DFT results

When a tin-on-antimony substitution (SnSb) in ordered Sb2Se1.5S1.5 [Pmc2_1, #26] is calculated with r²SCAN+rVV10, against HSE06's band edges, the ionisation energy of the defect's deepest level with respect to the closer band edge is 0.60 eV, the donor ionization energy is 0.89 eV, the acceptor ionization energy ΔEA from the valence band edge is 0.60 eV, the classical capture barrier is 0.51 eV and the peak position of the acceptor luminescence band is 0.85 eV.

We ran band alignment (HSE06, as a correction to r²SCAN+rVV10) on the (110) chalcopyrite AlCuTe2 surface (atoms: as cut, against: CdTe) and found that its HSE06 conduction band offset relative to CdTe is 1.30 eV, its HSE06 valence band offset (hole barrier) from CdTe is -0.62 eV and its lowest carrier injection barrier from CdTe calculated with the HSE06 hybrid functional is -0.62 eV.

When Mo8HgCa7Ba8F56 [P1, #1] is calculated with r²SCAN+U (remark: the magnetic order is undecided), the maximum magnetic moment on an individual atom is 1.73 μB, the magnetic polarization J is 0.23 T and the min(E_non-FM) − EFM is 0.0 meV per magnetic atom.

When Ir3LaGe2 [P6/mmm, #191] is calculated with r²SCAN, from the Fermi surface, the ⟨ωp⟩ is 4.93 eV.

We ran r2SCAN meta-GGA on Ag2CdSiO4 [I-4] and found that its E_form is -1.46 eV atom⁻¹.

We ran r2SCAN meta-GGA on ordered AgGaTe0.5S1.5 [C2, #5] and found that its mass per unit volume is 5.10 g cm⁻³, its signed distance to the hull of all other phases (positive above) is 25 meV per atom and its cohesive energy of the solid is 3.35 eV atom⁻¹.

We ran r2SCAN meta-GGA on the (01-18) Sn2CdAs2 surface [R-3m, #166] and found that its work function is 4.28 eV.

When NbHf4C5 [R-3m, #166] is calculated with r2SCAN meta-GGA, the mass per unit volume is 11.78 g cm⁻³, the signed distance to the hull of all other phases (positive above) is 7 meV per atom, the cohesive energy of the solid is 8.00 eV atom⁻¹ and the density of states at the Fermi level is 0.21 per eV per atom.

We ran r2SCAN meta-GGA on Ta3Sm2O8S2 [Pbam, #55] and found that its mean atomic volume is 14.3 Å^3/atom.

When Nb5Ga13 [Cmmm] is calculated with r2SCAN meta-GGA, the mass per unit volume is 7.96 g cm⁻³, the signed distance to the hull of all other phases (positive above) is -5 meV per atom, the cohesive energy of the solid is 4.20 eV atom⁻¹ and the density of states at the Fermi level is 0.29 per eV per atom.

When ZnAlAsSe [Pmm2] is calculated with r2SCAN meta-GGA, the mass per unit volume is 4.48 g cm⁻³, the signed distance to the hull of all other phases (positive above) is 40 meV per atom and the cohesive energy of the solid is 3.31 eV atom⁻¹.

We ran r2SCAN meta-GGA on the (102) Ti6ON2 surface [Pnnm, #58] and found that its surface formation energy is 2.54 J/m^2.

When the (110) BaTe2O6 surface [Cmcm, #63] is calculated with r²SCAN+rVV10, the semilocal electron affinity χ = E_vac − EC is 3.47 eV and the ionization potential (semilocal DFT) is 6.06 eV.

When Ir4TaMg3 [P4/mmm, #123] is calculated with r2SCAN meta-GGA, the mean atomic volume is 15.0 Å^3/atom.

When In8Sc7AuF48 [R-3, #148] is calculated with PBE0, the mass per unit volume is 3.66 g cm⁻³ and the signed distance to the hull of all other phases (positive above) is 18 meV per atom.

When WMn3O6 [R-3, #148] is calculated with r²SCANh, the computed Eg^dir is 2.52 eV, the computed band gap in the presence of spin-orbit coupling is 2.44 eV, the mass per unit volume is 6.28 g cm⁻³ and the signed distance to the hull of all other phases (positive above) is 15 meV per atom.

We ran r²SCAN+U on CrTi2O6 [P-1] and found that its computed Eg^dir is 0.44 eV.

We ran r²SCAN+rVV10 on AlNi2Gd2 [Immm, #71] and found that its E_form is -0.46 eV atom⁻¹.

We ran r²SCAN+rVV10 on the (112) surface of Cd2TeSe [P-4m2] (atoms: as cut) and found that its ionization potential (semilocal DFT) is 5.12 eV and its semilocal electron affinity χ = E_vac − EC is 4.14 eV.

We ran r²SCAN+rVV10 on the (001) ordered Sc0.125Al0.875N surface [Cm, #8] and found that its semilocal electron affinity χ = E_vac − EC is 0.96 eV and its ionization potential (semilocal DFT) is 5.59 eV.

We ran r²SCAN+rVV10 on Sn4Cu4Y3 [Immm, #71] and found that its modulus of rigidity (G) is 54 GPa and its Young's modulus is 136 GPa.

When a titanium-on-silicon substitution (TiSi) in Ga4SiO8 [C2/m, #12] is calculated with the study of a defect (r²SCAN, against HSE06's band edges, with one trapped carrier's self-interaction removed), the defect formation energy (DFE) with EF at the center of the band gap, under defect-favoring growth conditions is -0.42 eV.

We ran r2SCAN meta-GGA on GdCuSn [P63mc] and found that its E_form is -0.63 eV atom⁻¹.

When the (100) Ni2Ge surface [Pnma, #62] is calculated with RPBE, the adsorption energy of CO calculated with the RPBE functional is -1.52 eV.

When spinel Sc2CdSe4 is calculated with HSE06 hybrid DFT, the computed Eg^dir is 1.36 eV and the computed band gap in the presence of spin-orbit coupling is 1.20 eV.

We ran r2SCAN meta-GGA on the (321) W7Ta surface [Im-3m, #229] and found that its surface formation energy is 3.82 J/m^2.

We ran r²SCAN+U on Ni2CoV3P6O24 [R3, #146] and found that its modulus of rigidity (G) is 58 GPa and its Young's modulus is 154 GPa.

When Mn2LaGeN [Cmcm, #63] is calculated with r²SCAN+rVV10, the bulk modulus is 100 GPa.

We ran r²SCAN+rVV10 on the (210) Ba2Ge2Se5 surface [Pnma, #62] and found that its surface formation energy is 0.40 J/m^2.

We ran HSE06 hybrid DFT on Ca4Al2Si2O11 [C2] and found that its computed Eg^dir is 6.59 eV.

We ran r²SCAN+rVV10 on ordered Ta1.75Nb0.25W [Immm, #71] and found that its net magnetic moment μ is 0.00 μ_B/atom.

We ran DFT (PBEsol) on RuCr8 [I4/mmm, #139] and found that its E_form is 0.05 eV atom⁻¹.